First-principles data

an intermediate of the gas-phase silylation Pt(CH3)2(cod) + Si2H6 → Pt(SiH3)(CH3)(cod) + SiH3CH3 (singlet, whose only reacting bonds are the old Pt-C and the new Pt-Si; cod: 1,5-cyclooctadiene) was studied in ωB97X-D3(BJ), where its Si-C distance (bond that the reaction forms) equals 2.86 Å and its Si-C Mayer bond order (bond that the reaction forms) equals 0.09.
Within B3LYP-D4/C-PCM, the second transition state in the aqueous cleavage of the Si-C bond of Si(OH)3-CH2SiH3 (a cluster model of SiC or SiCO) by acid hydrolysis with H3O⁺ (4 further explicit waters, etchant at 1 mol/L, direct path with no adduct; at this point: Si-O forms, Si-C breaks and H transfer) is found to have a Si-C distance (bond to the leaving group) of 2.272 Å, a magnitude of the imaginary frequency of 115 cm-1, a Si-O distance (forming bond) of 3.040 Å and an angle between the forming bond and the bond to the leaving group of 177 degrees.
Within B3LYP-D4/C-PCM, the intermediate in the aqueous cleavage of the Si-C bond of Si(OH)F2-CH3 (a cluster model of a low-k organosilicate) by OH⁻ (3 further explicit waters, etchant at 1 mol/L, associative path; at this point: adduct) is found to have a Si-C distance (bond to the leaving group) of 1.872 Å.
gaseous Si(nPr)F3⁻ (doublet, anion of: trifluoro(propyl)silane) was studied in ωB97X-D3(BJ) (remark: the ion is at best metastable), where its Si-C distance (center to ligand) equals 1.909 Å, its shortest Si-F distance (center to ligand) equals 1.656 Å, its longest Si-F distance (center to ligand) equals 1.710 Å, its smallest C-Si-F angle equals 96 degrees, its largest C-Si-F angle equals 105 degrees and its smallest F-Si-F angle equals 93 degrees.
Within B3LYP-D4/C-PCM, the second transition state in the aqueous oxidation of the Si-C bond of Si(OH)3-CH2SiH3 (a cluster model of SiC or SiCO) by H2O2 with F⁻ (3 further explicit waters, etchant at 1 mol/L, its parts already together, multistep oxidation; at this point: C-O forms, Si-C breaks, O-O breaks and H transfer) is found to have a Si-C distance (bond to the leaving group) of 2.046 Å and a magnitude of the imaginary frequency of 586 cm-1.
the second transition state in the aqueous cleavage of the Si-C bond of Si(NH2)3-CH2SiH3 (a cluster model of SiCN) by acid hydrolysis with H3O⁺ (3 further explicit waters, etchant at 1 mol/L, associative path; at this point: Si-O forms and 2 H transfers) was studied in B3LYP-D4/C-PCM, where its Si-C distance (bond to the leaving group) equals 1.918 Å, its magnitude of the imaginary frequency equals 1007 cm-1, its Si-O distance (forming bond) equals 2.095 Å and its angle between the forming bond and the bond to the leaving group equals 87 degrees.
the metathesis reaction SiH(CH3)3 + AlCl3 → SiHCl(CH3)2 + Al(CH3)Cl2 in the gas phase was studied in ωB97X-D3(BJ), where its Si-C distance (reacting bond in the first reactant) equals 1.87 Å, its Si-C Mayer bond order (reacting bond in the first reactant) equals 1.11, its Hirshfeld charge on the Si in the first reactant equals 0.36 e, its Al-Cl distance (reacting bond in the second reactant) equals 2.07 Å, its Al-Cl Mayer bond order (reacting bond in the second reactant) equals 1.27 and its Hirshfeld charge on the Al in the second reactant equals 0.54 e.
Within ωB97X-D3(BJ), the transition state of the gas-phase ligand exchange Ga(CH3)3 + Si2H6 → GaH(CH3)2 + CH3SiH2SiH3 (singlet path) is found to have a Si-C distance (forming bond) of 2.26 Å and a Si-C Mayer bond order (forming bond) of 0.57.
the intermediate in the aqueous cleavage of the Si-C bond of Si(OH)3-CH2SiH3 (a cluster model of SiC or SiCO) by OH⁻ (1 further explicit water, etchant at 1 mol/L, associative path; at this point: adduct) was studied in B3LYP-D4/C-PCM, where its Si-C distance (bond to the leaving group) equals 1.895 Å.
the first transition state in the aqueous cleavage of the Si-C bond of Si(OH)3-CH2SiH3 (a cluster model of SiC or SiCO) by OH⁻ (1 further explicit water, etchant at 1 mol/L, associative path; at this point: Si-O forms and H transfer) was studied in B3LYP-D4/C-PCM, where its Si-C distance (bond to the leaving group) equals 1.868 Å, its magnitude of the imaginary frequency equals 204 cm-1, its Si-O distance (forming bond) equals 2.344 Å and its angle between the forming bond and the bond to the leaving group equals 86 degrees.
gaseous SiMe3⁺ (singlet, cation of: trimethylsilyl radical) was studied in ωB97X-D3(BJ), where its Si-C distance (center to ligand) equals 1.821 Å and its C-Si-C angle equals 120 degrees.
Within ωB97X-D3(BJ), the reactant complex of the gas-phase insertion SiH(CH3)3 + SiH2 → CH3SiH2SiH(CH3)CH3 (singlet) is found to have a Si-C distance (bond that the reaction breaks) of 1.86 Å, a Si-C Mayer bond order (bond that the reaction breaks) of 1.16, a Si-Si distance (bond that the reaction forms) of 2.80 Å, a Si-Si Mayer bond order (bond that the reaction forms) of 0.38, a Si-C distance (bond that the reaction forms) of 3.57 Å and a Si-C Mayer bond order (bond that the reaction forms) of 0.00.